{"compound": "RaPbSeO6", "space_group": "No. 149", "method": "LDA", "electron effective mass [m_e]": 0.36}
{"compound": "lanthanum hafnate", "space_group": "No. 12", "method": "AM05", "electron effective mass [m_e]": 0.54}